Crystal & Space group & System & Theory & Electron band mass [m_0] & experiment \\
\hline
Cs2NaInCl6 & Fm-3m & -1.6% biaxial strain in the (001) plane & PBEsol & 0.42 & - \\
MgCdZn4O6 & P2/m & -1.6% biaxial strain in the (001) plane & mBJ & 0.31 & - \\
rhombohedral Li$_2$BiNbO$_6$ & R-3 & (0001)-plane biaxial strain: +1% & PBE & 0.72 & - \\
FeAsI & Pmn21 & - & r2SCAN & 1.72 & - \\
cubic perovskite cesium lead fluoride & - & - & vdW-DF-cx & 0.43 & - \\
SnSi2O6 & C2 & - & r2SCAN & 0.58 & - \\
8H-zinc sulfide & - & (0001)-plane biaxial strain: +1% & PBEsol & 0.17 & unstrained ZnS (phase not stated): electron mass 0.28 m_e (300 K) \\
anatase hafnium oxide & I4$_1$/amd & - & LDA (VWN) & 0.58 & - \\
monoclinic ordered Sc$_{0.5}$Al$_{0.5}$N & Cm & uniaxial ε_[001] = +3%, ε$_⊥$ = 0 & PBE & 1.45 & - \\
rhombohedral ordered Ga$_{0.75}$Al$_{0.25}$P & R3m & - & r²SCAN+rVV10 & 0.41 & - \\
hexagonal TiSiC$_2$ & P6$_3$mc & - & r2SCAN & 0.70 & - \\
monoclinic GeSn$_2$N$_4$ & P2$_1$/m & +3.6% [100]/[010] shear strain & r²SCAN+D3(BJ) & 0.15 & - \\